First-principles data

NH<sub>2</sub>NH* on N(CH<sub>3</sub>)<sub>2</sub>-precovered Mo(110), 4.5 N(CH<sub>3</sub>)<sub>2</sub> nm⁻², 1.12 nm² cell
functional: rev-vdW-DF2
remark: the layer rearranges into a higher form than its reference, and a lower one may exist
net adsorbate charge (Bader partitioning of the electron density): -0.52 e
Δφ on adsorption: -0.15 eV
wavenumber of the stiffest harmonic adsorbate mode: 3343 cm⁻¹

NH<sub>3</sub> adsorbate on ruthenium (10-15) with ethylbenzene preadsorbed at an areal density of 1.8 nm⁻², 1.69 nm² cell, PhEt: ethylbenzene
functional: rev-vdW-DF2
net adsorbate charge (Bader partitioning of the electron density): 0.10 e
Δφ on adsorption: -0.31 eV
wavenumber of the stiffest harmonic adsorbate mode: 3430 cm⁻¹